DFT results

| Crystal | Symmetry | System | Method | Remark | Result |
|---|---|---|---|---|---|
| YPd7 | #225 | Ca_{Y} center, 1 in every 4 substituted | PBEsol | - | density of states within about 0.4 eV of the Fermi level 1.098 states/eV per atom |
| CaScTiPt2 | #119 | Ta_{Sc} center, 1 in every 5 substituted | HSE06 | - | substitution energy 1.1 eV |
| Mg3ScPt12 | #123 | neutral Mg_{Pt} center (site 3 of 5), 32 atoms per supercell | HSE06 | - | density of states within about 0.4 eV of the Fermi level 0.562 states/eV per atom |
| delta′-SrSiO3 | - | Ga_{Si} center (site 1 of 2), 1 in every 8 substituted | PBEsol | - | net spin moment of the cell 1 μB; largest spin moment on one atom 0.228 μB |
| NiCuS4 | - | P substituting for S (site 2 of 2) in a sheet, 1 in 24 | HSE12 | - | work function 5.4 eV |
| ZnHgGe2P2As2 | #1 | - | PBEsol | - | transverse speed of sound in a polycrystal 2.575 km/s; elastic Debye temperature 303.0 K |
| Pt5NiGeSi2(010) slab | #38 | 17.3 Å slab | HISS | - | density of states within about 0.2 eV of the Fermi level 0.140 states/eV per atom |
| Zr3Ga5(110) slab | #63 | 11.0 Å slab | r²SCAN+SOC | - | calculated band gap 0.0 eV |
| Mg3Y3Ir2Au | - | thin (10-10)-oriented layer, around 13 Å in thickness, indices relative to the ordered structure's axes, outermost Y exchanged for Sc | HSE12s | - | work function 3.2 eV |
| CsCaMnCl6 | C2 | (100) surface, 3.5 Å film | r²SCAN | - | calculated band gap 1.4 eV |
| TiNb(110) slab | #139 | 14.7 Å slab | HSE06 | - | density of states within about 0.2 eV of the Fermi level 1.183 states/eV per atom |
| SrMoF6 | I4/m | - | AM05 | - | magnetic moment 0.2 μB/atom |
| CsTlSe2 | #140 | - | PET-MAD-S 1.6 (machine-learned potential) | - | shear modulus (Hill average) 12.00 GPa; Young's modulus (Hill average) 30.12 GPa; elastic constant C11 36.85 GPa; elastic constant C12 9.16 GPa; elastic constant C13 7.89 GPa; elastic constant C33 65.93 GPa |
| Mg3Y3PdCu2(10-10) slab | #189 | 19.2 Å slab | SevenNet-0 (machine-learned potential) | - | surface energy 0.9 J/m2 |
| CsKS | #62 | - | PBEsol | - | formation energy -1.1 eV/atom |
| CuGeO3 | - | neutral O vacancy (site 2 of 3) in a sheet, 30-atom cell | r²SCAN | not the ground state | height between the outermost atoms 6.241 Å; mean outward shift of the defect site's first shell of neighbours -0.143 Å; largest shift of a host atom 0.347 Å |
| GaSe | - | Cl_{Se} center in a sheet, 1 in every 18 substituted | WC | doubtful | work function 3.6 eV |
| Pt3Pd2Zn4 | P-3m1 | (11-20) surface, 8.5 Å film | r²SCAN | - | mean distance to the nearest neighbour 2.564 Å; distance between the film's outermost nuclei 6.674 Å; shortest distance between two atoms 2.538 Å |
| BaSr2IrO6 | #12 | - | HSE06 | doubtful: two programs disagree under PBEsol | energy of mixing from Ba3IrO6 and Sr3IrO6 in the C2/m structure 55.80 meV/atom |
| LaPdGa | #187 | In_{Ga} center, 1 in every 12 substituted | TM | doubtful: it includes the strain energy of another functional's geometry | substitution energy 0.4 eV |
| Nb5VW4 | #123 | - | PBEsol | - | density of states within about 0.2 eV of the Fermi level 0.840 states/eV per atom; shear modulus (Hill average) 67.74 GPa; Young's modulus (Hill average) 185.3 GPa; elastic constant C11 378.1 GPa; elastic constant C12 153.4 GPa; elastic constant C13 170.1 GPa |
| Sr2Pd5P2 | #123 | neutral Vac_{Sr} center (16-fold site), relative to the pure elements, supercell of 36 atoms | BEEF-vdW | doubtful: it includes the strain energy of another functional's geometry | formation energy 3.1 eV |
| zincblende AlP | #216 | Ir_{Al} center, 1 in every 27 substituted | optB88-vdW | doubtful: it includes the strain energy of another functional's geometry | substitution energy 2.6 eV |
| SrH2S2 | P-3m1 | - | HSE06+D3 | - | electron effective mass 0.62 m_e |